According to scalar-relativistic r2SCAN, an isolated pair of neutral Na and Re atoms (lowest electronic state found) has a splitting between the two lowest-energy electron configurations found (R = 1.6 Å) of 0.35 eV, a splitting between the two lowest-energy electron configurations found (R = 1.8 Å) of 0.44 eV, a splitting between the two lowest-energy electron configurations found (R = 2 Å) of 0.57 eV, a splitting between the two lowest-energy electron configurations found (R = 2.2 Å) of 0.42 eV, a splitting between the two lowest-energy electron configurations found (R = 2.4 Å) of 0.26 eV and a splitting between the two lowest-energy electron configurations found (R = 2.6 Å) of 0.12 eV.

At the PBEsol level, orthorhombic Pca2_1 Hf0.5Zr0.5O2 with Gd and Ti on 12.5% and 6.25% of the cation sites and compensating V_O on 3.12% of the O sites (at zero stress, single quasirandom Hf13Zr13Gd4Ti2O62 supercell without domain walls, tensor axes: 1 long axis, 3 along P (P = 0 in fluorite)) (remark: not checked against measurements; the polar phase is strongly distorted) shows a second-order elastic constant C11 of 337 GPa, a second-order elastic constant C22 of 371 GPa, a second-order elastic constant C33 of 368 GPa, a second-order elastic constant C23 of 127 GPa, a second-order elastic constant C13 of 110 GPa and a second-order elastic constant C12 of 139 GPa.

At the B2GP-PLYP-D3(BJ)//ωB97X-D3(BJ) level, the gas-phase dissociative electron attachment e⁻ + MoCp2(OMe) → MoCp2 + OCH3⁻ (remark: not checked against measurements) shows a thermochemical threshold at 0 K of 1.33 eV.

According to TASK, L11 PtCu [R-3m] (remark: not checked against measurements) has an a-axis ρ₀λ figure of merit in the constant-mean-free-path approximation of 6.69 ×10⁻¹⁶ Ω m², a ρ₀λ product along c (constant mean free path approximation) of 15.9 ×10⁻¹⁶ Ω m² and a ρλ averaged over directions at constant λ of 8.29 ×10⁻¹⁶ Ω m².